First-principles data

## Mg2Pt3Si in R-3m
r2SCAN results
modulus of rigidity: 73.4 GPa
modulus of elasticity: 192 GPa
Poisson's ratio ν: 0.31
crystal density: 11.4 g/cc
bulk modulus of elasticity: 167 GPa
A^U: 0.80